First-principles data

Formula	Symmetry	Case	Method	Result
LaCd3As3	#40	-	HSE06	theoretical electronic band gap 0.9 eV
HfTi7Nb8C16	#2	-	r2SCAN	ΔE_f -0.8 eV per atom
AlSiCN	#31	-	r2SCAN	density ρ 3.24 g/cc; energy above the lowest-energy combination of other phases 54 meV per atom; cohesion energy 6.08 eV per atom
Tm13In2	C2/m	(201) surface	r2SCAN	work function 3.6 eV